Computed values

r2SCAN+rVV10 run on antipolar Pbca phase of Hf₀.₅Zr₀.₅O₂ with 3.12% of anion sites occupied by N and 1.56% of O sites left vacant for charge compensation, in-plane lattice fixed to the polar phase's (111) plane at 0% biaxial strain, most stable orientation of this phase, one Hf₁₆Zr₁₆O₆₁N₂ special quasirandom structure finished: Q_Bader(Hf), mean = 2.71 e, Q_Bader(Zr), mean = 2.68 e, Q_Bader(O), mean = -1.36 e, Q_Bader(N), mean = -1.71 e